DFT results

1. F on O's site in amorphous Ga-Zn oxide (Ga:Zn = 2:1), at an O site originally bonded to Ga at 1.89 Å, Ga at 1.93 Å, Ga at 1.96 Å, Fermi level at the conduction band minimum, against ½F2 and ½O2: HSE06 (relaxed in HSE06) (remark: a learned potential made the glass; not checked against measurements; one site in one model; includes a lasting rearrangement of the glass) formation energy of the defect in the +1 charge state -0.55 eV
2. self-trapped holes (a peroxide at charge +2) in amorphous InGaZnO4 of low density (5.53 g/cm³), on atoms within a few Å of an O site at the top of the valence band, originally bonded to Ga at 1.95 Å, Zn at 1.97 Å, Zn at 2.04 Å, Zn at 2.08 Å, Fermi level at the conduction band minimum, against the perfect film: r2SCAN (remark: a learned potential made the glass; not checked against measurements, and a related check on crystals missed; one site in one model) formation energy of the defect in the +2 charge state 2.16 eV
3. interstitial H near the interface of pseudomorphic Ge on Si(001), 5.8 Å into the Ge from interface 1, bonded to 2 Ge at charge +1, bonded to 1 Ge at charge -1, Fermi level at the VBM of Ge, against H2 molecules: HISS (remark: one site in one model; not checked against measurements) formation energy, charge state +1 1.68 eV, formation energy, charge state -1 2.11 eV
4. Ni* on Si-terminated NiSi2(111) pre-covered with 15.6 Si nm⁻², 1.15 nm² cell: RPBE//rev-vdW-DF2 (remark: the same calculation in rev-vdW-DF2 missed its lab check on clean surfaces) ΔE_form vs. Ni(s) -0.20 eV, adsorption energy relative to that on the clean surface (positive = destabilized) 0.20 eV
5. NiN adsorbed on the Al-terminated NiAl(100) surface: rev-vdW-DF2 (remark: this method missed its lab check) E_form (ref. Ni(s), NH3(g), H2(g)) 0.12 eV
6. CNH2 adsorbed on Al/Cu-terminated η2-CuAl(001) (axes b < c < a): optB88-vdW//rev-vdW-DF2 (remark: the same calculation in rev-vdW-DF2 missed its lab check) formation energy (gas-phase references: CH4, NH3, H2) 1.90 eV
7. CH2OH on rhodium(111) with a Me-amd precoverage of 2.5 per nm², 1.57 nm² cell, Me-amd: N,N'-dimethylacetamidinate: RPBE//rev-vdW-DF2 (remark: the same calculation in rev-vdW-DF2 missed its lab check on clean surfaces) formation energy (gas-phase references: CH4, H2O, H2) 2.09 eV
8. OH adsorbed on (CH3)3CN-precovered Mo(110) with 2.9 (CH3)3CN per nm², 1.75 nm² cell: RPBE//rev-vdW-DF2 (remark: the same calculation in rev-vdW-DF2 missed its lab check on clean surfaces) formation energy (reference species: H2O(g), H2(g)) -0.65 eV
9. Al vacancy near the heterointerface of Al0.25Ga0.75N grown pseudomorphically on GaN(0001), 1.0 Å into the Al0.25Ga0.75N from interface 2, the N face, (000-1), of GaN against Al0.25Ga0.75N, at a site bonded to 4 N, Fermi level at the VBM of GaN, against fcc Al: r2SCAN (remark: one site in one model; not checked against measurements) formation energy, charge state 0 9.37 eV, formation energy, charge state -1 10.31 eV, formation energy, charge state -2 11.61 eV, formation energy, charge state -3 13.31 eV
10. amorphous indium gallium zinc oxide (In:Ga:Zn = 1:2:1 in atomic ratio) with interstitial oxygen, at a site where it rests at charge 0 as a peroxide ion, with O bonded to Zn at 2.03 Å, In at 2.17 Å, and O bonded to In at 2.18 Å, In at 2.25 Å, In at 2.52 Å, Fermi level at the conduction band minimum, against ½O2: HSE06 (remark: a learned potential made the glass; not checked against measurements, and a related check on crystals missed; one site in one model; a lower form exists) formation energy of the defect in the -2 charge state -2.16 eV
11. Hf(NH2)CpCl2 adsorbed on Hf/N-terminated HfN(100): r2SCAN+rVV10//rev-vdW-DF2 (remark: the same calculation in rev-vdW-DF2 missed its lab check) E_form (ref. Hf(s), CH4(g), HCl(g), NH3(g), H2(g)) -2.55 eV
12. CH3CH(CH3)O adsorbate on Co(0001): r2SCAN+rVV10//rev-vdW-DF2 (remark: the same calculation in rev-vdW-DF2 missed its lab check) formation energy (gas-phase references: CH4, H2O, H2) 1.03 eV